Calculated properties

CrB-type ZrAl (Cmcm) by r²SCAN → reflectivity (450 nm) 44 %, reflectivity (550 nm) 46 %, reflectivity (633 nm) 49 %, reflectivity (650 nm) 50 %
Au1 Cu2 Pd1 (No. 225) by r²SCAN → reflectivity (450 nm) 54 %, reflectivity (550 nm) 61 %, reflectivity (633 nm) 65 %, reflectivity (650 nm) 65 %
CrMn2InN (P4/mmm) by r²SCAN → reflectivity (450 nm) 45 %, reflectivity (550 nm) 47 %, reflectivity (633 nm) 53 %, reflectivity (650 nm) 55 %
Mg4PtAg (C2/m) by r²SCAN → reflectivity (450 nm) 67 %, reflectivity (550 nm) 68 %, reflectivity (633 nm) 68 %, reflectivity (650 nm) 68 %
Ba2Sr6IrPt (Fm-3m) by r²SCAN → reflectivity (450 nm) 44 %, reflectivity (550 nm) 51 %, reflectivity (633 nm) 45 %, reflectivity (650 nm) 45 %
Al1 Pt2 Y1 (No. 62) by r²SCAN → reflectivity (450 nm) 52 %, reflectivity (550 nm) 54 %, reflectivity (633 nm) 54 %, reflectivity (650 nm) 53 %
Ba1 Zn3 (No. 59) by r²SCAN → reflectivity (450 nm) 46 %, reflectivity (550 nm) 51 %, reflectivity (633 nm) 60 %, reflectivity (650 nm) 61 %
Sc2Rh (I4/mcm) by r²SCAN → reflectivity (450 nm) 40 %, reflectivity (550 nm) 46 %, reflectivity (633 nm) 51 %, reflectivity (650 nm) 51 %
Ir1 Si1 V2 (No. 71) by r²SCAN → reflectivity (450 nm) 56 %, reflectivity (550 nm) 55 %, reflectivity (633 nm) 57 %, reflectivity (650 nm) 57 %
Sr2Au2In (P4/mbm) by r²SCAN → reflectivity (450 nm) 52 %, reflectivity (550 nm) 52 %, reflectivity (633 nm) 52 %, reflectivity (650 nm) 52 %
Ag4 Rh1 Sc5 (No. 123) by r²SCAN → reflectivity (450 nm) 34 %, reflectivity (550 nm) 33 %, reflectivity (633 nm) 46 %, reflectivity (650 nm) 48 %
Au5SiSb (P4/mmm) by r²SCAN → reflectivity (450 nm) 64 %, reflectivity (550 nm) 67 %, reflectivity (633 nm) 65 %, reflectivity (650 nm) 65 %
Ag1 Au3 Zr4 (No. 99) by r²SCAN → reflectivity (450 nm) 61 %, reflectivity (550 nm) 56 %, reflectivity (633 nm) 51 %, reflectivity (650 nm) 50 %
C1 S5 Ta4 (No. 12) by r²SCAN → reflectivity (450 nm) 44 %, reflectivity (550 nm) 46 %, reflectivity (633 nm) 46 %, reflectivity (650 nm) 46 %
Ni1 Rh5 S8 (No. 216) by r²SCAN → reflectivity (450 nm) 48 %, reflectivity (550 nm) 47 %, reflectivity (633 nm) 44 %, reflectivity (650 nm) 44 %
Ca2TiNbN4 (P2/m) by r²SCAN → reflectivity (450 nm) 33 %, reflectivity (550 nm) 31 %, reflectivity (633 nm) 24 %, reflectivity (650 nm) 23 %